* rhombohedral PuAl3 in #166, In_Al (site 1 of 2), 11.1% In: SCAN+rVV10 (remark: not the ground state) D(E) averaged from about 0.4 eV below to about 0.4 eV above E_F 1.689 states/eV per atom, spin polarisation in the vicinity of the Fermi level 76.12 %, total spin magnetic moment of the cell 17.08 Bohr magnetons, largest on-site spin moment 5.382 Bohr magnetons
* tetragonal La2Co3PtAs4 in #115: HSE06 hybrid DFT D(E) averaged from about 0.4 eV below to about 0.4 eV above E_F 0.295 states/eV per atom, spin polarisation in the vicinity of the Fermi level -6.09 %, largest on-site spin moment 1.866 Bohr magnetons
* rhombohedral PdNi3GeSi3 in #146, Au_Pd, 1 in 4: OFR2 D(E) averaged from about 0.4 eV below to about 0.4 eV above E_F 0.421 states/eV per atom
* Y2Zn4GaAl3 in P-4m2, neutral Y vacancy, 30-atom cell: DFT (PBEsol) D(E) averaged from about 0.4 eV below to about 0.4 eV above E_F 0.325 states/eV per atom
* FeRh2In in Fm-3m: r2SCAN+rVV10 D(E) averaged from about 0.4 eV below to about 0.4 eV above E_F 0.754 states/eV per atom, spin polarisation in the vicinity of the Fermi level -58.73 %, largest on-site spin moment 3.508 Bohr magnetons
* monoclinic LaZr2CrN4 in #11: r2SCAN+rVV10 D(E) averaged from about 0.4 eV below to about 0.4 eV above E_F 0.445 states/eV per atom
* rhombohedral AgCu3 in #166: DFT (PBEsol) D(E) averaged from about 0.4 eV below to about 0.4 eV above E_F 0.293 states/eV per atom
* Zr2Pt3NiSi4 in P-4m2, Pd substituting for Ni, 1 in 4: DFT (PBEsol) D(E) averaged from about 0.4 eV below to about 0.4 eV above E_F 0.400 states/eV per atom
* trigonal MgScGa in #157, neutral V_Ga (next to 6 Mg and 3 Sc), 27-atom cell: rev-vdW-DF2 D(E) averaged from about 0.4 eV below to about 0.4 eV above E_F 0.492 states/eV per atom
* monoclinic Y4SbBi3 in #13: HSE06 hybrid DFT (remark: doubtful) D(E) averaged from about 0.4 eV below to about 0.4 eV above E_F 0.091 states/eV per atom
* monoclinic Y3Pt2Ni in #11, Ca_Y (next to 1 Ni and 6 Pt), 1 in 12: r2SCAN+SOC D(E) averaged from about 0.4 eV below to about 0.4 eV above E_F 0.605 states/eV per atom
* LaAg3Zn2 in P6/mmm, neutral La interstitial, 36-atom cell: HSE06 hybrid DFT (remark: doubtful: a label or description may not fit the structure that was computed) D(E) averaged from about 0.4 eV below to about 0.4 eV above E_F 0.399 states/eV per atom
* cubic Sr2ZrAlO6 in #225, neutral Sr_Zr, 40-atom cell: r2SCAN+SOC D(E) averaged from about 0.4 eV below to about 0.4 eV above E_F 0.633 states/eV per atom
* In3Se4 in R-3m, Cu substituting for In (6-fold site), 1 in 12: HSE06 hybrid DFT (remark: doubtful) D(E) averaged from about 0.4 eV below to about 0.4 eV above E_F 0.109 states/eV per atom
* monoclinic Nb3WS8 in #8, neutral V_S (site 7 of 8), 36-atom cell: r2SCAN-L D(E) averaged from about 0.4 eV below to about 0.4 eV above E_F 0.520 states/eV per atom
* monoclinic Ti7WC6N2 in #6: r2SCAN+rVV10 D(E) averaged from about 0.4 eV below to about 0.4 eV above E_F 0.297 states/eV per atom
* tetragonal MoMnFeAl in #99, Cu_Mn, 1 in 8: r2SCAN meta-GGA D(E) averaged from about 0.4 eV below to about 0.4 eV above E_F 0.518 states/eV per atom
* trigonal tantalum disilicide (TaSi2) in #151: HSE06 hybrid DFT D(E) averaged from about 0.4 eV below to about 0.4 eV above E_F 0.246 states/eV per atom
* SrMg2AuGa in I4mm, neutral Au-on-Ga antisite, 25-atom cell: OFR2 D(E) averaged from about 0.4 eV below to about 0.4 eV above E_F 0.536 states/eV per atom
* tetragonal Fe2NiW in #123: r2SCAN meta-GGA D(E) averaged from about 0.4 eV below to about 0.4 eV above E_F 0.648 states/eV per atom, largest on-site spin moment 1.729 Bohr magnetons, mixing enthalpy with respect to Pm-3m Fe3W and Pm-3m Ni3W -87.24 meV per atom
* trigonal Ta2WMoC4 in #156, neutral Ta_W, 32-atom cell: DFT (PBEsol) D(E) averaged from about 0.4 eV below to about 0.4 eV above E_F 0.530 states/eV per atom
* cubic MgYCu4 in #216, Ni_Cu, 1 in 16: r2SCAN meta-GGA D(E) averaged from about 0.4 eV below to about 0.4 eV above E_F 0.476 states/eV per atom
* trigonal Mg6Ag2Ga in #164, neutral V_Mg (next to 4 Ag and 10 Mg), 36-atom cell: OFR2 D(E) averaged from about 0.4 eV below to about 0.4 eV above E_F 0.322 states/eV per atom
* tetragonal NbPt6Ga in #123: MS-B86bl D(E) averaged from about 0.4 eV below to about 0.4 eV above E_F 0.440 states/eV per atom
* hexagonal Ni6HfGe4 in #187, Au_Ni (11-fold site), 1 in 18: DFT (PBEsol) D(E) averaged from about 0.4 eV below to about 0.4 eV above E_F 0.493 states/eV per atom
* monoclinic TiNbCo2Si2 in #8: TM D(E) averaged from about 0.4 eV below to about 0.4 eV above E_F 0.613 states/eV per atom
* rhombohedral Ba3Cu3Si2 in #166, neutral V_Si, 32-atom cell: HSE06 hybrid DFT D(E) averaged from about 0.4 eV below to about 0.4 eV above E_F 0.439 states/eV per atom
* monoclinic NbW2S5Te in #8, As_S (site 2 of 5), 6.67% As: TASK D(E) averaged from about 0.4 eV below to about 0.4 eV above E_F 0.398 states/eV per atom
* Fe5Ge3 in P63/mcm, In substituting for Ge, 1 in 12: r2SCAN meta-GGA D(E) averaged from about 0.4 eV below to about 0.4 eV above E_F 0.584 states/eV per atom, spin polarisation in the vicinity of the Fermi level -47.50 %, largest on-site spin moment 3.013 Bohr magnetons
* Sc2Zn3In3 in Pmmm, Nb substituting for Sc, 12.5% Nb: HSE06 hybrid DFT D(E) averaged from about 0.4 eV below to about 0.4 eV above E_F 0.337 states/eV per atom
* TaIr in Pmma, W substituting for Ta (site 1 of 2), 1 in 12: r2SCAN meta-GGA D(E) averaged from about 0.4 eV below to about 0.4 eV above E_F 0.687 states/eV per atom
* tetragonal Ta2Ir2Au in #127: TASK D(E) averaged from about 0.4 eV below to about 0.4 eV above E_F 0.511 states/eV per atom